compound; symmetry; theory; remark; enthalpy of formation [eV per atom]
orthorhombic InAg2F5; Immm, No. 71; PBEsol; -; -1.66
LaRhSi; P4/nmm; PET-OMat-S (machine-learned potential); -; -0.95
monoclinic Al2GaZn2; P2/m, No. 10; HSE06; doubtful: it includes the strain energy of another functional's geometry; 0.13
orthorhombic ordered Ge0.1Si0.9; Imm2, No. 44; MS-B86bl; doubtful: it includes the strain energy of another functional's geometry; 0.01
orthorhombic GaIn2Ir3Hf3Mg3; Imm2, No. 44; vdW-DF3-opt1; doubtful: it includes the strain energy of another functional's geometry; -0.48
KNa2Au3SbAs; R3m; PBEsol+D3; -; -0.31
orthorhombic AlAgTeSe; I2_12_12_1, No. 24; BLYP; doubtful: it includes the strain energy of another functional's geometry; -0.60
tetragonal IrRhBaSi2; I-4m2, No. 119; LDA; -; -0.88
triclinic GaTlAg2SSe3; P1, No. 1; r2SCAN; -; -0.41
hexagonal NaRb2P; P6_3/mmc, No. 194; LDA; -; -0.30
rhombohedral Ni3Sr; R-3m, No. 166; SevenNet-0 (machine-learned potential); -; -0.03
monoclinic In2TlCs3O6; C2/m, No. 12; MACE-MPA-0+D3(BJ) (machine-learned potential); -; -1.49